## Sc3CuB (R-3c)
PBE results
heat of formation: -0.11 eV/atom

## RbVNF$_{3}$ (P4mm)
r2SCAN results
heat of formation: -2.35 eV/atom

## PbY2Br4Cl4 (C2/m)
rev-vdW-DF2 results
heat of formation: -1.87 eV/atom

## CdTeO4 (P2/c)
HSE06 results
heat of formation: -1.02 eV/atom

## ordered Ga$_{0.5}$Al$_{0.5}$VO$_{4}$ (Cm)
PBE results
heat of formation: -2.33 eV/atom

## TlHS (Pmc2$_{1}$)
vdW-DF-cx results
heat of formation: -0.23 eV/atom

## YTh (P$\bar{6}$m2)
r2SCAN results
heat of formation: 0.10 eV/atom

## Na$_{2}$ZrSe$_{3}$ (C2/m)
r²SCAN+rVV10 results
heat of formation: -1.54 eV/atom